First-principles data

Ag3Na2Cl5 in C2/m, (010) slab, 3.9 Å film
functional: PET-OMAD-S (machine-learned potential)
γ_surf: 0.21 J/m2

Cd2CaAs2 in P-3m1, (11-20) slab, 4.5 Å film
functional: DFT (PBE)
γ_surf: 0.54 J/m2

Ti in P6/mmm, (10-10) slab, 10.6 Å film
functional: rev-vdW-DF2
remark: doubtful: it includes the strain energy of another functional's geometry
γ_surf: 2.57 J/m2
measured: Ti (P63/mmc): mean surface energy 1.7 J/m²

LaNi2Ge2 in I4/mmm, (100) surface, 4.2 Å film
functional: PET-MAD-S 1.6 (machine-learned potential)
γ_surf: 1.29 J/m2

NiFeP4 in P2/m, (110) slab, 10.0 Å film
functional: DFT-LDA
remark: doubtful: it includes the strain energy of another functional's geometry
γ_surf: 1.18 J/m2

KYS2 in R-3m, (11-20) surface, 8.1 Å film
functional: SCAN
remark: doubtful: it includes the strain energy of another functional's geometry
γ_surf: 0.76 J/m2

In2Te5 in I4/m, (100) slab, 4.0 Å film
functional: PET-OMat-S (machine-learned potential)
γ_surf: 0.25 J/m2

MoTaC2 in P-6m2, (11-20) slab, 8.9 Å film
functional: DFT (PBEsol)
γ_surf: 3.31 J/m2